With LC-ωPBE, we obtain for a Ge dangling bond back-bonded to three Ge atoms near the SiO2/Ge(001) interface (0.7 Å into the Ge from interface 1, total charge 0, reaction: Ge• + HCl → Ge-Cl + H) (remark: one path at one site in one model; the released atom ends up bonded, not free; an end point may not be fully relaxed; not checked against measurements) an EFS relative to neutral DB + HCl(g) of 0.94 eV.